DFT results

formula & symmetry & case & experiment & functional & remark & result \\
\hline
Ag$_{2}$CuGeSe$_{2}$Te$_{2}$ & P1, No. 1 & - & - & DFT-PBEsol & - & density of states within about 0.4 eV of the Fermi level 0.347 states/eV per atom \\
AgC$_{4}$As$_{3}$ & Ima2, No. 46 & - & - & DFT (LDA) & - & density of states within about 0.4 eV of the Fermi level 0.262 states/eV per atom \\
HfZrTiSnS$_{8}$ & P2/m, No. 10 & - & - & optB88-vdW & - & density of states within about 0.4 eV of the Fermi level 0.128 states/eV per atom \\
NbW$_{2}$MoS$_{8}$ & P3m1, No. 156 & uniaxial [1-100] strain of +2.4%, laterally clamped & - & HSE12 & - & density of states within about 0.4 eV of the Fermi level 0.160 states/eV per atom \\
Fe$_{3}$Si$_{4}$ & C2/m, No. 12 & FM state & - & DFT (LDA) & - & density of states within about 0.4 eV of the Fermi level 0.853 states/eV per atom; spin polarisation near the Fermi level -9.08 %; largest spin moment on one atom 1.095 μB \\
Ba$_{3}$Au$_{2}$Zn$_{2}$P$_{4}$ & P-3m1, No. 164 & -1% isotropic strain within the (0001) plane & - & optPBE-vdW & - & density of states within about 0.4 eV of the Fermi level 0.170 states/eV per atom; mean in-plane stress, positive in tension -1.111 GPa \\
Mg$_{2}$LaNi$_{9}$ & R-3m, No. 166 & - & - & TASK & - & density of states within about 0.4 eV of the Fermi level 0.844 states/eV per atom \\
LaFeIrSi2 & C2 & - & - & optB88-vdW & - & density of states within about 0.4 eV of the Fermi level 0.535 states/eV per atom \\
Nb2SSeTe2 & P3m1 & P3m1 order with 8% unlike pairs & - & vdW-DF3-opt1 & - & density of states within about 0.4 eV of the Fermi level 0.712 states/eV per atom \\
AgTe$_{2}$O$_{5}$ & C2/c, No. 15 & - & - & rev-vdW-DF2 & - & density of states within about 0.4 eV of the Fermi level 0.250 states/eV per atom \\
HfZrSbAs & P3m1, No. 156 & - & - & DFT-PBEsol & - & density of states within about 0.4 eV of the Fermi level 0.282 states/eV per atom; highest zone-centre vibration of the computed cell 269.0 cm⁻¹; energy relative to the P-6m2 order 0.746 meV/atom \\
L10 MnGa & - & - & MnGa (L1_0, P4/mmm): magnetic anisotropy constant 2.17 MJ/m³ (perpendicular anisotropy, highest reported value) & DFT-PBEsol & not the ground state & density of states within about 0.4 eV of the Fermi level 1.375 states/eV per atom; largest spin moment on one atom 2.262 μB; magnetocrystalline anisotropy (positive for an easy axis) -0.011 meV/atom; magnetocrystalline anisotropy per volume (positive for an easy axis) -0.134 MJ/m³; orbital moment of the most magnetic element 0.037 μB \\
Sr3Cu2Zn2As4 & P-3m1 & - & - & OFR2 & - & density of states within about 0.4 eV of the Fermi level 0.065 states/eV per atom \\
NbCrMo2C2N2 & P-3m1 & +3% uniaxial strain along [11-20], other dimensions held & - & DFT-PBEsol & - & density of states within about 0.4 eV of the Fermi level 0.424 states/eV per atom; energy relative to the unstrained cell 15.04 meV/atom; uniaxial stress, positive in tension 16.22 GPa \\
VCuCd$_{2}$ & P4/mmm, No. 123 & - & - & DFT (LDA) & - & density of states within about 0.4 eV of the Fermi level 0.784 states/eV per atom; largest spin moment on one atom 1.755 μB \\
VAu$_{2}$ & Cmcm, No. 63 & uniaxial [100] strain of -4.5% & - & DFT (LDA) & - & density of states within about 0.4 eV of the Fermi level 0.936 states/eV per atom; largest spin moment on one atom 1.829 μB \\
La$_{6}$AsP$_{4}$Bi & C2/m, No. 12 & - & - & DFT-HSE06 & - & density of states within about 0.4 eV of the Fermi level 0.085 states/eV per atom \\
La8Y2Sb2SeS3 & C2/m & - & - & DFT-PBEsol & - & density of states within about 0.4 eV of the Fermi level 1.031 states/eV per atom \\
Zr$_{4}$Ti$_{4}$CuAg$_{3}$ & Cm, No. 8 & -1.5% isotropic strain within the (010) plane & - & DFT-PBEsol & - & density of states within about 0.4 eV of the Fermi level 0.842 states/eV per atom; energy relative to the unstrained cell 4.089 meV/atom; mean in-plane stress, positive in tension -2.411 GPa \\
Cd$_{7}$S$_{5}$Se$_{2}$ & C2/m, No. 12 & - & - & optB88-vdW & - & density of states within about 0.4 eV of the Fermi level 0.200 states/eV per atom \\
Ti$_{2}$CrPt$_{9}$ & P4/mmm, No. 123 & -1% isotropic strain within the (110) plane & - & DFT-PBEsol & - & density of states within about 0.4 eV of the Fermi level 0.697 states/eV per atom; spin polarisation near the Fermi level 44.28 %; largest spin moment on one atom 2.992 μB; energy relative to the unstrained cell 4.544 meV/atom; mean in-plane stress, positive in tension -4.856 GPa \\
MgAgZn$_{2}$Se$_{4}$ & Fmm2, No. 42 & - & - & DFT (LDA) & - & density of states within about 0.4 eV of the Fermi level 0.490 states/eV per atom \\
Hf$_{4}$CN$_{3}$ & C2/c, No. 15 & shear strain of +3% between the [010] and [100] directions & - & optB88-vdW & - & density of states within about 0.4 eV of the Fermi level 0.265 states/eV per atom \\
Ba$_{3}$SrNi$_{2}$Sb$_{2}$O$_{12}$ & P-4m2, No. 115 & - & - & DFT-r2SCAN & doubtful: a missing or small moment may come from starting with too little spin, or none & density of states within about 0.4 eV of the Fermi level 0.177 states/eV per atom \\